Simulation summary

compound; symmetry; functional; result
LiCuVO4; Imma; r2SCAN+U; "mean Bader basin volume V_Bader of Li 3.0 Å³; mean Bader basin volume V_Bader of Cu 9.0 Å³; mean Bader basin volume V_Bader of V 7.4 Å³; mean Bader basin volume V_Bader of O 12.9 Å³"
tetragonal VIr; -; r²SCAN; "mean Bader basin volume V_Bader of V 9.1 Å³; mean Bader basin volume V_Bader of Ir 18.3 Å³"
BaZnGe; #187; r²SCAN; "mean Bader basin volume V_Bader of Ba 28.9 Å³; mean Bader basin volume V_Bader of Zn 21.7 Å³; mean Bader basin volume V_Bader of Ge 31.8 Å³"
WMo2Te6; #156; r2SCAN+rVV10; "mean Bader basin volume V_Bader of W 16.8 Å³; mean Bader basin volume V_Bader of Mo 16.1 Å³; mean Bader basin volume V_Bader of Te 31.7 Å³"
CaAu2Sb; #225; r²SCAN; "mean Bader basin volume V_Bader of Ca 12.7 Å³; mean Bader basin volume V_Bader of Au 25.3 Å³; mean Bader basin volume V_Bader of Sb 24.4 Å³"
Y5BiS4; #12; r²SCAN; "mean Bader basin volume V_Bader of Y 15.9 Å³; mean Bader basin volume V_Bader of Bi 39.0 Å³; mean Bader basin volume V_Bader of S 28.1 Å³"
Hf3VSe8; #166; r2SCAN+rVV10; "mean Bader basin volume V_Bader of Hf 12.9 Å³; mean Bader basin volume V_Bader of V 10.3 Å³; mean Bader basin volume V_Bader of Se 31.0 Å³"
Ca2TaWO6; #11; r2SCAN+U; "mean Bader basin volume V_Bader of Ca 11.6 Å³; mean Bader basin volume V_Bader of Ta 9.0 Å³; mean Bader basin volume V_Bader of W 12.9 Å³; mean Bader basin volume V_Bader of O 13.0 Å³"
Sc2MgPt4Ga; P4/mmm; r²SCAN; "mean Bader basin volume V_Bader of Sc 9.6 Å³; mean Bader basin volume V_Bader of Mg 5.3 Å³; mean Bader basin volume V_Bader of Pt 23.3 Å³; mean Bader basin volume V_Bader of Ga 12.7 Å³"
Ni14GeAs; #123; r²SCAN; "mean Bader basin volume V_Bader of Ni 10.5 Å³; mean Bader basin volume V_Bader of Ge 12.5 Å³; mean Bader basin volume V_Bader of As 13.8 Å³"
TlAgVI6; #5; r2SCAN+U+rVV10; "mean Bader basin volume V_Bader of Tl 31.7 Å³; mean Bader basin volume V_Bader of Ag 19.6 Å³; mean Bader basin volume V_Bader of V 11.8 Å³; mean Bader basin volume V_Bader of I 45.5 Å³"
Rb2MnU3O11; #167; r2SCAN+U; "mean Bader basin volume V_Bader of Rb 23.8 Å³; mean Bader basin volume V_Bader of Mn 10.3 Å³; mean Bader basin volume V_Bader of U 14.0 Å³; mean Bader basin volume V_Bader of O 14.2 Å³"